Calculated properties

bismuth iron aluminum oxide Bi$_2$FeAlO$_6$ in P4/mmm
functional: r2SCAN
a-axis lattice constant: 5.336 Å
cell parameter along the c axis: 3.819 Å
crystallographic density D$_x$: 9.113 g/cm3
mean nearest-neighbour distance: 2.039 Å

S1 Se1 Sn3 Te1 in Cm, no. 8
functional: r2SCAN
average volume per atom: 28.8 Å³/atom

Fe3Ir2Pt4Ni3 in P2/m
functional: PBEsol
near-Fermi-level density of states (DOS, window half-width ≈ 0.4 eV): 1.044 states/eV per atom
spin polarization around the Fermi energy: -11.79 %
maximum spin magnetic moment on a single atom: 3.083 μB

Lu$_6$O$_3$N$_2$ in C2/m, +0.75% (100) biaxial strain
functional: HSE06
calculated bandgap: 0.00 eV

ordered Mo$_{0.25}$W$_{0.75}$Se$_{1.75}$Te$_{0.25}$ in P3m1
functional: optB88-vdW
calculated direct gap E$_g$,dir: 1.087 eV

Sc$_4$MnRu intermetallic in Pmmn
functional: PET-OMat-S (machine-learned potential)
compression modulus: 67 GPa

AlGa$_2$Sb$_2$As in C222$_1$
functional: HSE06@PBE
calculated direct gap E$_g$,dir: 1.011 eV

Sc$_2$Al intermetallic in P6$_3$/mmc, -0.5% (10-10) biaxial strain
functional: PET-OMAD-S (machine-learned potential)
average volume per atom: 20.5 Å³/atom